Calculated properties

Crystal & Space group & System & Method & ¹¹B Fermi contact term A_iso [MHz] & ¹¹B anisotropic hyperfine constant b (A∥ = a + 2b) [MHz] & Boron-11 quadrupole coupling constant (QCC) [MHz] & Integrated spin magnetization in the atom's Voronoi volume [electrons] \\
\hline
boron nitride & F-43m, #216 & substitutional manganese impurity at the boron site, charge -1, spin 5/2, about Td symmetry, nucleus: B with 4 N at 1.50 to 1.59 Å, 2.6 Å from the atom with the most spin, mean of 12 alike & PBEsol on HSE06 geometries & 2.48 & 1.20 & -0.52 & 0.024 \\